DFT results

Q: What does r²SCAN give for the (0 0 1) facet of orthorhombic Ga1 Rh1 Y1 (Pnma, No. 62) (Ga-terminated, with Rh beneath)?
A: The mean in-plane tensile surface stress is 0.6 N/m.

Task: estimate the r²SCAN result for the (10-11) surface of hexagonal ReB2 (P63/mmc) (ending in B over Re).
Answer: workfunction 4.9 eV

Q: What does r²SCAN give for the (21-30) facet of hexagonal Cl3 N1 Pr4 S3 (P63mc, No. 186) (terminated by Cl (out of SCl), with SCl (out of PrNSCl), half a plane of Pr, half a plane of Pr, SCl, half a plane of Pr, PrN (out of PrNSCl), S (out of SCl) and SCl beneath) (remark: 4f levels left out)?
A: The calculated band gap energy at the crystal face is 3.30 eV.

Task: estimate the r²SCAN with HSE06 band edges result for a nitrogen atom occupying a sulfur lattice site (NS) in orthorhombic Hg1 S3 Zn2 (Fdd2, No. 43) (site 16b at 0.0 0.26 0.13, in the growth that favours it most).
Answer: formation energy in the +3 charge state with the Fermi level at the valence band maximum 3.49 eV, formation energy in the +2 charge state with the Fermi level at the valence band maximum 3.45 eV and formation energy in the -1 charge state with the Fermi level at the valence band maximum 4.56 eV

Task: estimate the r²SCAN+rVV10 result for a random alloy of Ca4Bi0.467P1.533O (I4/mmm).
Answer: atomic volume 23 Å^3/atom

Q: What does r²SCAN+U give for a random alloy of LaVxRh1−xO3 (x = 0.75) (P21/c, No. 14)?
A: The atomic volume is 12 Å^3/atom.

Q: What does r²SCAN give for a random alloy of ScSe1−xAsx (x = 0.267) (Fm-3m, No. 225)?
A: The energy of mixing is -38.0 meV/atom, the ΔH_mix/[x(1 − x)] is -0.389 eV per shared site, the ρ is 4.99 g cm⁻³ and the volume in excess of the Vegard's law prediction is 0.2 %.

Task: estimate the HSE06 result for a lithium antisite on the calcium site (LiCa) in orthorhombic B10 Ca1 H4 Li4 O20 (Pnc2, No. 30) (remark: further charges may be stable).
Answer: acceptor ionization energy (0/-) 0.82 eV and (0/-) level's depth below the conduction band minimum 6.04 eV

Task: estimate the r²SCAN+rVV10 result for the (0 1 0) facet of monoclinic C8H12MnN10O2 (Cc, No. 9) (H-terminated, with H, H, H, 2 C, NH, N (out of ON2), C, C, H, N, ON (out of ON2), N, Mn and H beneath, from the bulk band edges).
Answer: E_vac − E_CBM 1.5 eV

Q: What does r²SCAN with HSE06 band edges give for orthorhombic Ba1 F4 Ge1 O1 (Pbcm, No. 57) (remark: only lower bounds)?
A: The n-type pinning energy below the conduction band minimum is 1.38 eV.

Task: estimate the HSE06 result for S on O's site next to W on Hf's site in monoclinic HfO2 (P21/c) (remark: S_O–W_Hf(+8) may not be converged; the host may rearrange around S_O–W_Hf(+8); S_O(+8) may not be converged; a level of S_O–W_Hf may be missing).
Answer: E_bind (positive if bound) for Fermi level at the host's own trapped hole's level -2.67 eV

Q: What does r²SCAN with HSE06 band edges give for a vacancy on the scandium sublattice (VSc) in rhombohedral Ba3 O9 Sc4 (R-3m, No. 166) (site 6c at 0 0 0.28) (remark: further charges may be stable)?
A: The (3+/2+) level relative to the valence band maximum is 0.14 eV, the (3+/2+) level's depth below the conduction band minimum is 4.81 eV, the (2+/+) level relative to the valence band maximum is 0.59 eV, the (2+/+) level's depth below the conduction band minimum is 4.36 eV, the (+/3-) level relative to the valence band maximum is 1.26 eV and the (+/3-) level's depth below the conduction band minimum is 3.70 eV.

Q: What does HSE06 give for the hydrogen–hydrogen complex (H_i–H_i) in zircon-type ZrSiO4?
A: The E_bind (positive if bound) for Fermi level at the valence band maximum is -0.22 eV, the E_bind (positive if bound) for Fermi level in the middle of the gap is -0.22 eV, the E_bind (positive if bound) for Fermi level at the host's own trapped electron's level is -0.23 eV and the E_bind (positive if bound) for neutral pair from neutral constituents is 3.69 eV.

Q: What does r²SCAN+rVV10 give for the (1 0 0) facet of monoclinic Ba1 Sb3 (C2/m, No. 12) (Sb-terminated, with 2 Sb beneath)?
A: The workfunction is 4.0 eV.

Task: estimate the r²SCAN result for the (10-10) facet of trigonal In3 Pd2 (P-3m1, No. 164) (terminated by half a plane of In, with PdIn beneath).
Answer: mean in-plane tensile surface stress 0.9 N/m

Q: What does r²SCAN+rVV10 give for the (001) surface of MoO3-II (P21/m) (ending in O over Mo)?
A: The surface formation energy is 0.2 J m⁻².